DFT results

formula  symmetry  case  method  remark  result  observed
La3Rh4Ga2 (010) surface  C2/m  film thickness 8.4 Å  PET-OMat-S (machine-learned potential)  -  surface energy γ 1.0 J/m2  -
LiScPdSn (110) surface  F-43m  film thickness 9.1 Å  DFT-LDA  doubtful: it includes the strain energy of another functional's geometry  surface energy γ 1.5 J/m2  -
Cu2SiS3  -  (010) film, about 11 Å thick (on the ordered crystal's own axes)  HSEsol  -  calculated direct gap Eg,dir 1.229 eV  -
sillimanite (Al2SiO5)  -  Li replacing Al (4-fold site), 1 of 8 replaced  DFT (PBEsol)  -  total magnetization of the cell 2 Bohr magnetons; maximum spin magnetic moment on a single atom 0.481 Bohr magnetons  -
Hf2Ni3CuAl2  P3m1  Fe replacing Ni (next to 3 Al, 1 Cu, 4 Hf and 3 Ni), dopant: Fe, 16.7%  HSE06 hybrid DFT  -  density of states within about 0.4 eV of the Fermi energy 0.335 states/eV per atom  -
VWAsP (010) surface  Pmn2_1  film thickness 11.4 Å  r2SCAN+SOC  -  calculated bandgap energy 0.0 eV  -
chalcopyrite CdGeP2  -  Bi replacing P, 1 of 16 replaced  HSE06 hybrid DFT  -  calculated largest energy gap near the Fermi level 1.374 eV; calculated highest occupied to lowest unoccupied eigenvalue gap 1.374 eV  undoped CdGeP2 (chalcopyrite, I-42d): band gap 1.72 eV (298 K, direct)
IrCo2NiGa4  R-3m  -  vdW-DF-C09  -  net magnetization 0.2 μ_B/atom  -
WIrCo2  -  (010) film, thickness ≈ 9 Å, indexed as {10-10} in the underlying hexagonal cell, Ni substituted for the outermost Ir  r2SCAN meta-GGA  -  density of states within about 0.2 eV of the Fermi energy 0.661 states/eV per atom; spin polarization P close to the Fermi level -0.35 %; maximum spin magnetic moment on a single atom 1.164 Bohr magnetons  -
RuPd5GeSi2  Amm2  (110) surface, 5.2 Å film  r2SCAN+SOC  -  density of states within about 0.2 eV of the Fermi energy 0.445 states/eV per atom  -
Au2Ag7  P-31m  -  EAM (force field)  -  elastic stiffness c44 27.41 GPa; isotropic Poisson ratio (VRH) 0.367  -
ordered Al0.75In1.25O3  Imm2  -  DFT (PBEsol)  -  total (electronic + ionic) dielectric constant 20  -
Cd3Ga2GeO8  Cm  neutral Ga antisite on the Cd site (site 1 of 3), 28-atom host supercell, chemical potentials taken from the elemental phases  r2SCAN meta-GGA  -  formation energy E_f -1.8 eV  -
2H-SnS2  P-3m1  Rh substituting for Sn, 1 in 9  r2SCAN meta-GGA  -  calculated highest occupied to lowest unoccupied eigenvalue gap 0.000 eV  -
TiIr2Cu  P4/mmm  neutral Ti vacancy, 32-atom cell, from the pure elements  TM  doubtful: it includes the strain energy of another functional's geometry  formation energy E_f 5.0 eV  -
Mg4La2PtCu (010) surface  Amm2  film thickness 6.5 Å  HSE06 hybrid DFT  -  electron work function 3.2 eV  -